| Crystal | Symmetry | Case | Functional | Remark | Result |
|---|---|---|---|---|---|
| decomposition of SiH2I2* to SiHI2* + H* on the Ni/Si termination of NiSi(111) in the presence of preadsorbed nickel (7.8 atoms/nm²) | - | periodic surface cell of 1.16 square nanometres | harmonic transition-state theory on optB88-vdW//rev-vdW-DF2 | the same calculation in rev-vdW-DF2 missed its lab check on clean surfaces' barriers; the surface itself rearranges; an adsorbate has partly split; an adsorbed state may be short-lived; it may split as it lands; the path may rise further; only an estimate, as no saddle converged; further bonds break past the saddle | log10 of the forward rate constant in s⁻¹ at 200 °C 10.5; log10 of the forward rate constant in s⁻¹ at 300 °C 10.9; log10 of the forward rate constant in s⁻¹ at 400 °C 11.3 |
| cubic Y2O3 | Ia-3, #206 | complex of N substituting for O and N substituting for O, charge state +2, C2 symmetry | RPBE at r2SCAN's lattice | - | nitrogen–nitrogen bond distance in the defect centre 1.284 angstrom |
| a-Ga-Zn-O (cation ratio Ga:Zn = 1:1) | - | Zn atom (bonded to 4 O; 3.53 Å from the defect) at interstitial H (charge +1; as a hydroxyl; nearest metals Ga at 2.4 Å, Ga at 2.4 Å, Zn at 2.5 Å, Zn at 2.6 Å and Zn at 2.9 Å) | r2SCAN meta-GGA | not checked against measurements; a learned potential made the glass; without the cell's charged background, about 0.2 eV higher per unit of positive charge; with the core hole its sign may differ | initial-state zinc 1s core-electron binding energy minus its mean value in the film without defects 0.05 eV; defect-induced initial-state shift in the Zn 1s binding energy of the same atom 0.01 eV |
| cubic diamond (C) | - | complex of a substitutional Mg dopant and a substitutional Mg dopant, charge -2, atom: Mg with 9 C at 1.82 to 2.11 Å and 1 Mg at 2.12 Å, part of the defect | PBEsol ΔSCF on r2SCAN geometries | such values missed their lab check, which had only other elements; one k-point can split like atoms by about 0.3 eV; the frozen core may make Mg's shifts 10 to 20% too large | ΔEB(Mg 2p) relative to Mg_C (q = -2) 2.66 eV |
| amorphous In-Ga-Zn oxide (In:Ga:Zn = 5:1:3) | - | O atom (bonded to 1 Ga and 2 Zn; 2.87 Å from the defect) at an O vacancy holding two H (charge 0; as two H on metals; the missing O was bonded to 2 In, 1 Ga and 1 Zn; nearest metals Zn at 2.1 Å, Ga at 2.1 Å, In at 2.2 Å, In at 2.3 Å and In at 3.4 Å) | r2SCAN meta-GGA | such values missed their lab check; a learned potential made the glass; the sign means little, as η is near 1 | ¹⁷O quadrupole coupling constant (C_Q) 4.23 MHz; EFG asymmetry parameter η 0.92 |
| Sb2Te3 | - | PKA on the Sb sublattice, tetradymite, 6 Te neighbours, 140 atoms, 0 K, r2SCAN+rVV10 lattice, kick ~3° from a bond line, directed toward the bonded atom, 3° off the nearest bond, θ = 54° from c, impact parameter 0.1 Å at the Te atom 3.0 Å downstream, one simulation after a 14.3 eV kick | r2SCAN molecular dynamics | - | recoil atom displacement after 862.8 fs 0.43 angstrom; recoil atom displacement after 1290.3 fs 0.50 angstrom |
| bare Pd(111) | - | O atom (bonded to C, and to Pd of the surface) of intact adsorbed Mo(CO)6, coverage 0.95 per nm² | r2SCAN ΔSCF on r2SCAN+rVV10 geometries | not checked against measurements; at best metastable, as a reacted form is lower | core-level shift (CLS) of O 1s, after addition of the surface's pre-adsorption work function, with respect to O bound to C in the free hexacarbonylmolybdenum(0) molecule -3.75 eV; initial-state part of the O 1s shift (relative to O bonded to C in gaseous hexacarbonylmolybdenum, after adding the adsorbate-free surface's work function) -0.69 eV; final-state (screening) part of the O 1s shift (relative to O bonded to C in gaseous hexacarbonylmolybdenum, after adding the adsorbate-free surface's work function) -3.06 eV |
| F_i point defect near the interface of a-SiO2 on a-InGaZnO4 | - | 1.7 Å from interface 2 on the a-InGaZnO4 side, q = +1: 1 Ga + 1 Zn neighbours, q = -1: 1 In + 1 Zn neighbours | HSE06 hybrid DFT | one site in one model; shallow levels aren't counted; includes a wider rearrangement of the stack; the defect moves or rebonds away from this site; its depth differs with its charge | stable defect charge at EF − EV = 0, with EV that of a-InGaZnO4 1 e; most stable charge state when EF lies at the CBM of a-InGaZnO4 -1 e |
| (111)-oriented rock-salt SrO/BaO superlattice | - | (m, n) = (2, 2) cation planes, stress σ = 0, SG R-3m, pc axes a ≤ b ≤ c | r2SCAN+rVV10 | not checked against measurements | lattice constant a 5.332 angstrom; lattice parameter b 5.332 angstrom; length of lattice vector c 5.332 angstrom; V/Z 37.89 Å3; greatest deviation of any interaxial angle from 90° 0.3 degrees |
| MgO | Fm-3m | B on Mg's site next to a vacancy of O, charge +2, Cs symmetry | PBEsol at r2SCAN's lattice | - | mean separation of the defect's boron atom from 3 neighbouring oxygen atoms 1.414 angstrom |
| H interstitial in amorphous Sn-Zn-O (Sn:Zn = 1:2) | - | 154-atom model no. 2, EF = E_CBM, chemical potential from ½H2 | HSE06 (relaxed in HSE06) | a learned potential made the glass; the activation energy is too high, to judge by measurements on In-Ga-Zn oxides | E_form,min + E_mig (long-range), charge +1 0.14 eV |
| wurtzite GaN | - | complex of P substituting for N and Be substituting for Ga, charge 0, spin 1/2, about Cs symmetry, nucleus: N with 1 Be at 1.73 Å and 3 Ga at 1.96 to 1.97 Å, 2.99 Å from the atom with the most spin, mean of 2 alike | HSE06 hybrid DFT | - | p contribution to the site's PAW-sphere spin magnetisation 0.052 electrons |
| hydroxylated (101) face of α-cristobalite SiO2 with 4.9 OH nm⁻² present as single silanols | - | band of the torsion of OH bonded to Si (one mode per cell) at the reacting site before the step O-MoCl4* + BEt3 → O-MoEtCl3* + BEt2Cl (earlier: MoCl5 binds at O-H and loses Cl as HCl), slab model with a cell area of 1.6 nm² | DFT (PBEsol) | not checked against measurements | IIR per cell (E ⊥ surface) 0.2 km/mol |
| initially bare Rh(111), after adsorbing 4.0 N per nm² | - | removal of one surface atom as Rh(g), 0.75 nm² cell | RPBE//r2SCAN+rVV10 | not checked against measurements; an upper bound; its electronic state is in doubt; r2SCAN+rVV10's magnetism here may be an artefact | lowest-energy removal cost among the sites examined, any ligands taken off the surface 5.70 eV |
| reaction Co(acac)2(g) + Si2H6(g) → Co(s) + 2 SiH3OC(CH3)(CHC(CH3)(O))(g) | - | acac: acetylacetonate | RPBE//rev-vdW-DF2 | this method missed its lab check, putting depositions too far uphill | ΔE_elec of reaction -0.76 eV; ΔG at 200 °C with each gas at 1 bar -0.81 eV; ΔG at 300 °C with each gas at 1 bar -0.83 eV; ΔG at 400 °C with each gas at 1 bar -0.84 eV |
| a-Ga-Zn-O (cation ratio Ga:Zn = 5:1) | - | O atom (neighbours Ga at 1.86 Å (which has 4 O), Ga at 1.96 Å (4 O), Zn at 2.06 Å (5 O), Ga at 2.13 Å (6 O); 2.61 Å from the defect) at an O vacancy holding one H (charge +1; as H on metal; the missing O was bonded to 3 Ga; nearest metals Ga at 1.8 Å, Ga at 2.1 Å, Ga at 2.9 Å, Ga at 3.1 Å and Ga at 3.7 Å) | r2SCAN ΔSCF | not checked against measurements; a learned potential made the glass; includes a lasting rearrangement of the glass; without the cell's charged background, about 0.2 eV higher per unit of positive charge | oxygen 1s core-level binding energy minus its mean value in the film without defects 0.45 eV |